Calculated properties

| formula | symmetry | system | theory | unit-cell parameter a [Å] | lattice constant b [Å] | lattice parameter c [Å] | crystallographic density Dx [g/cm3] | ⟨dNN⟩ [Å] | shortest In–neighbor distance in the first coordination shell [Å] |
|---|---|---|---|---|---|---|---|---|---|
| In2NAs | Pmn2_1 | (001) biaxial strain, ε = +1.2% | PBE | 3.915 | 7.140 | 6.295 | 6.012 | 2.320 | 2.202 |